Calculated properties

* Si5C3 (Cm): DFT-PBEsol volume per atom 12.5 Å^3/atom
* VAgO2F2 (P2_1/m): PBE+U lattice parameter along the a axis 6.892 Å, lattice constant b 3.596 Å, c-axis length 7.245 Å, lattice angle β of the conventional cell 110.3 degrees
* TiZrPb2O6 (Pmm2): DFT (LDA) calculated band gap 2.25 eV
* Al2NiLi (Fm-3m): DFT-PBEsol enthalpy of formation -0.48 eV per atom
* Nb7TiN8 (P2/m): DFT-PBEsol enthalpy of formation -1.30 eV per atom
* HgCdSTe (R3m): Stillinger-Weber (force field) B0 48 GPa
* ilmenite KSbO3, at the lattice parameters of AgSbO3: DFT-PBEsol calculated band gap 2.82 eV
* Ta2Ti3 (P3m1): DFT-PBEsol volume per atom 17.2 Å^3/atom